A surface As atom (bonded to 3 Ga, and to Ti of the adsorbate; 0.3 Å below the adsorbate-free surface's top heavy atom) beside the adsorbed product of the step TiCl4 → TiCl3* + Cl* on bare, unpassivated (110) GaAs (adsorption density 0.74 nm⁻²) was studied in PBEsol ΔSCF on r²SCAN+rVV10 geometries (remark: its lab check passed, but had no case like this; the product may have lower forms), where its As 3d5/2 binding energy shift relative to the substrate peak equals 0.20 eV.